Simulation summary

| Crystal | System | Method | Remark | Result |
|---|---|---|---|---|
| Mo(110) (clean surface) | reaction MoF6 → MoF5* + F* at a full inhibitor layer of butanethiol (bound by BuSH → C4H9S* + ½ H2; 5.9 per nm²), 1.54 nm² cell | rev-vdW-DF2//r2SCAN+rVV10 | not checked against measurements; the inhibitors move aside, over an unknown barrier | E(adsorbed products) − E(separated reactants) -0.73 eV |
| OH-terminated amorphous HfO2 (6.7 OH nm⁻²) | reaction [C6H6N]* + HfCp(OMe)3 → OMe* + [C6H6N]Hf(C5H5)(OMe)2 (HfCp(OMe)3 = (cyclopentadienyl)trimethoxohafnium) at a full inhibitor layer of aniline (bound by aniline + OH* → C6H6N* + H2O; 4.2 per nm²), less one molecule per cell,, 1.19 nm² cell | r2SCAN+rVV10 | not checked against measurements; one patch of a glass that a learned potential made | reaction energy including product desorption, relative to the separated reactants 0.23 eV |
| W(110) (clean surface) | reaction C4H10N* + H2 → BuNH2 + H* at a full inhibitor layer of butylamine (bound by BuNH2 → C4H10N* + ½ H2; 6.1 per nm²), 1.48 nm² cell | optB88-vdW//r2SCAN+rVV10 | r2SCAN+rVV10 missed its lab check on layers' densities and losses | E(adsorbed products) − E(separated reactants) 0.35 eV; reaction energy including product desorption, relative to the separated reactants 0.68 eV; by-product desorption energy 0.33 eV |
| bare TiN(100) | reaction [CH3O]* + Mo(CO)6 → [CH3O]Mo(CO)5* + CO at a full inhibitor layer of trimethoxy(propyl)silane (bound by Si(nPr)(OMe)3 → SiC5H13O2* + CH3O*; 1.7 per nm²), 1.78 nm² cell | rev-vdW-DF2//r2SCAN+rVV10 | not checked against measurements | E(adsorbed products) − E(separated reactants) 0.44 eV |
| methylated a-SiO2 slab modeling SiOCH, bearing 2.8 Si-CH3 groups and 1.4 OH groups per nm² | reaction O-H* + Cu(hfac)2 → O-Cu(hfac)* + Hhfac (Cu(hfac)2 = bis(hexafluoroacetylacetonato)copper), 2.90 nm² cell | r2SCAN+rVV10 | not checked against measurements; one patch of a glass that a learned potential made; the slab may have a lower form | reaction energy including product desorption, relative to the separated reactants 0.43 eV |
| Cu(111) (clean surface) | reaction Co(CO)3(NO) → Co(CO)2(NO)* + CO* at a full inhibitor layer of aniline (bound by aniline → C6H6N* + ½ H2; 5.4 per nm²), 1.48 nm² cell | r2SCAN+rVV10 | not checked against measurements; a surface atom is drawn up, over an unknown barrier | E(adsorbed products) − E(separated reactants) 2.13 eV |
| Ru(0001) (clean surface) | reaction Ru(acac)3 → Ru(acac)2* + acac* (Ru(acac)3 = tris(acetylacetonato)ruthenium), 1.57 nm² cell | rev-vdW-DF2//r2SCAN+rVV10 | not checked against measurements | E(adsorbed products) − E(separated reactants) -3.88 eV |
| amorphous WO3 with 4.1 OH per nm² (a model of tungsten's native oxide), carrying the product of O-H* + Ru(tmm)(CO)3 → O-Ru(CO)3(tmm·H)* | reaction Ru(CO)3(tmm·H)* + H2 → RuH(CO)3(tmm·H)* + H* (with that H on an atom that held the fragment), 1.46 nm² cell | ωB97M-V//r2SCAN+rVV10 | not checked against measurements; a product has no bond to the surface, and might desorb; one patch of a glass that a learned potential made; other bonds change too | energy change from isolated reactants to adsorbed products, surface annealed -0.19 eV |